With r2SCAN, we obtain for La1 Mg7 Zn5 (Imm2, no. 44) a permittivity at 633 nm (ε1) of -24 and a permittivity at 633 nm (ε2) of 27.

With r2SCAN+rVV10, we obtain for CaMgTe2 (Pmmn) a mean Bader basin volume (Ca) of 14.4 Å³, a mean Bader basin volume (Mg) of 7.0 Å³ and a mean Bader basin volume (Te) of 47.3 Å³.